| Crystal | Method | Density of states within about 0.4 eV of the Fermi level [states/eV per atom] |
|---|---|---|
| B20 AlPt | HISS | 0.149 |